HSE06 hybrid DFT predicts that the (110) surface of half-Heusler HfRhAs [F-43m] (8.5 Å film) has a calculated minimum direct band gap of 0.297 eV.

r2SCAN meta-GGA gives the (110) Ti<sub>3</sub>Ba<sub>2</sub>Se<sub>8</sub> surface [C2/m] (d<sub>slab</sub> = 13.2 Å) a calculated bandgap energy of 1.02 eV.

PET-OMat-S (machine-learned potential) gives a neutral C interstitial in Ba2AgCu [P-1] (32-atom cell, from the pure elements) a formation enthalpy of 1.82 eV.

PBEsol+DMFT predicts that the (10-11) PtRh surface [R-3m] (d<sub>slab</sub> = 4.7 Å) has a largest local d moment surviving at long times in the paramagnet of 0.261 μB, a max. instantaneous d moment of 1.337 μB and a quasiparticle mass enhancement of 1.207.

r2SCAN meta-GGA gives the (110) InZnScMg surface [F-43m] (d<sub>slab</sub> = 16.8 Å) an average DOS within approximately ±0.2 eV of the Fermi level of 0.412 states/eV per atom.

GGA-PBEsol gives MnTlSbI<sub>6</sub> [P312] a bulk modulus K of 16 GPa.

GGA-PBEsol predicts that In<sub>2</sub>ZnSiN<sub>4</sub> [Fmm2] has a hole conductivity effective mass (directional harmonic mean) of 1.031 m0.

LAK gives SnInAg<sub>3</sub>AuNi<sub>6</sub> [P3m1] (remark: doubtful: it includes the strain energy of another functional's geometry) an alloy formation enthalpy from the P3m1 parent compounds Ni<sub>6</sub>AuAg<sub>3</sub>In<sub>2</sub> and Ni<sub>6</sub>AuAg<sub>3</sub>Sn<sub>2</sub> of -9.116 meV/atom.

PBEsol+D3 predicts that the (11-20) surface of Zn2In2O5 [R3m] (5.2 Å film) has a γ<sub>surf</sub> of 1.32 J/m².

optB88-vdW predicts that Ba<sub>3</sub>Se<sub>2</sub>Po [P-3m1] has a calculated largest eigenvalue gap in the neighborhood of the Fermi level of 1.445 eV and a calculated ε(lowest unoccupied) − ε(highest occupied) of 1.445 eV.

DD-r²SCANH predicts that Ir substituting for Zn in ZnWO4 [P2/c] (1 in 4) has a calculated ε(lowest unoccupied) − ε(highest occupied) of 0.000 eV.

r2SCAN meta-GGA predicts that Sr3LaTa2Fe2O12 [P1] (remark: doubtful: two programs disagree under PBEsol) has an average DOS within approximately ±0.4 eV of the Fermi level of 0.159 states/eV per atom and a near-E<sub>F</sub> spin polarization of -100 %.